Simulation summary

Crystal  Symmetry  Case  Theory  γ$_{surf}$ [J m⁻²]
Sc-Hf-Ir compound ScHfIr$_{2}$  P4/mmm  (110) slab, thickness t = 11.0 Å  PBEsol  1.99